DFT results

In3TiO6 (R3) by PW91 => mean density of states in a window of roughly ±0.2 eV centred on E_F 0.352 states/eV per atom, spin polarisation near the Fermi level 20.51 %, largest atomic spin magnetic moment 0.145 μB
A15 PtV3 by r²SCAN => mean density of states in a window of roughly ±0.2 eV centred on E_F 1.336 states/eV per atom